Calculated properties

The reaction Hf(CO)* + 4 F* → Hf vacancy + HfF4(CO)(g) at a top Hf atom (originally bonded to 6 F) on amorphous HfOF2 (a-HfOF2) (1.39 nm² supercell) was studied in RPBE//r²SCAN+rVV10 (remark: not checked against measurements; a state may be metastable; one site of one small amorphous model), where its energy cost of releasing the etch product from the surface into the gas phase equals -0.03 eV. Within HSE06, the oxygen-vacancy–hydrogen complex near the interface of a-Al2O3-capped β-Ga2O3(-201) (3.3 Å into β-Ga2O3 from interface 1) (remark: one site in one model; not checked against measurements) is found to have a binding energy (positive if bound) relative to interstitial H 4.3 Å into the β-Ga2O3 (Fermi level at the CBM of β-Ga2O3) of 1.11 eV.